Computed values

OH-terminated α-cristobalite SiO2(101) bearing 4.9 single Si–OH groups per square nanometer, surface O atom (bonded to Si, and to Hf of the adsorbate; 0.3 Å below the adsorbate-free surface's top heavy atom) beside the adsorbed product of the step O-Hf(C5H5)(NMe2)2* + NH3 → O-Hf(NH2)(NMe2)2* + CpH (earlier: HfCp(NMe2)3 binds at O-H and loses NMe2 as HNMe2), coverage 0.61 × 10¹⁴ cm⁻² by r2SCAN+rVV10 (remark: the product may have lower forms) → length of the O–Si bond 1.59 Å, oxygen–hafnium bond distance to the adsorbate 1.98 Å